Computed values

Within DFT (PBEsol), ScTiTaO6 (P42nm) is found to have a hole eff. mass (directional harmonic avg.) of 2.227 m0, a VRH shear modulus G of 100.4 GPa, a Young's modulus (Voigt–Reuss–Hill average) of 260.8 GPa, an elastic tensor component C$_{11}$ of 271.8 GPa and an elastic tensor component C$_{12}$ of 190.4 GPa.
Within SG4, the (010) surface of La2PtGa (P21/m) (6.5 Å film) is found to have a work function Φ of 3.00 eV.
Within BEEF-vdW, intermetallic MnCo$_2$Ni (No. 123) (remark: doubtful) is found to have a volume of 11.5 Å^3/atom.
Within DFT (PBEsol), intermetallic Ir$_4$CuPd$_3$ (No. 21) is found to have a longitudinal sound speed in the polycrystalline material of 5.159 km s⁻¹, a transverse wave speed c$_T$ in a polycrystalline solid of 2.697 km s⁻¹ and a Debye temperature from elastic constants of 373.9 K.
Mg substituting for Bi (site 2 of 4) in SrLa2Bi9 (P4/mmm) (1 in 18) was studied in AM05 (remark: doubtful: it includes the strain energy of another functional's geometry), where its substitution energy E$_{sub}$ equals 0.05 eV.
HfZrVTe$_6$ (hafnium zirconium vanadium telluride) (No. 8) was studied in v2-sregTM, where its average DOS within approximately ±0.4 eV of the Fermi level equals 0.451 states/eV per atom, its degree of spin polarisation around E$_F$ equals 48.36 % and its maximum spin magnetic moment on a single atom equals 1.631 Bohr magnetons.
Within MS0, K$_2$SBr$_3$Cl$_3$ (No. 42) is found to have a volume of 28.9 Å^3/atom.
Sr$_2$Sb$_2$Te(100) (No. 139) (film thickness 8.6 Å) was studied in DFT (PBEsol), where its surface energy equals 0.55 J/m2.
The (100) surface of YbNi2Si2 (I4/mmm) (7.8 Å film) was studied in DFT (PBEsol) (remark: doubtful), where its average DOS within approximately ±0.2 eV of the Fermi level equals 1.721 states/eV per atom.
intermetallic Pt$_4$Pd$_3$(010) (No. 71) (film thickness 7.8 Å) was studied in DFT (PBEsol), where its work function Φ equals 5.55 eV.
Within HSE12s, a Mg-for-Ag substitution (site 1 of 2) in Ag$_3$BiSe$_4$ (silver bismuth selenide) (No. 121) (substituted fraction x = 1/12) is found to have an average DOS within approximately ±0.4 eV of the Fermi level of 0.202 states/eV per atom.
AsPN$_2$F$_4$ (No. 8) was studied in r2SCAN+D3(BJ), where its ΔE$_f$ equals -1.51 eV per atom.
Within DFT-LDA, a Cl-for-S substitution (site 2 of 4) in SnBi$_4$S$_7$ (tin bismuth sulfide) (No. 164) (substituted fraction x = 1/21) is found to have a calculated width of the largest electronic gap close to E$_F$ of 0.485 eV and a calculated electronic gap between occupied and empty levels of 0.000 eV.
Within r2SCAN+SOC, Ni2Au3CuSn6 (P-31m) is found to have an average DOS within approximately ±0.4 eV of the Fermi level of 0.390 states/eV per atom.
intermetallic Pt$_2$Au(110) (No. 139) (film thickness 7.9 Å) was studied in HSEsol, where its work function Φ equals 5.70 eV.
A Ni-for-Ga substitution in SrGaSi (strontium gallium silicide) (No. 187) (substituted fraction x = 1/8) was studied in hybrid DFT (HSE06), where its substitution energy E$_{sub}$ equals -0.52 eV.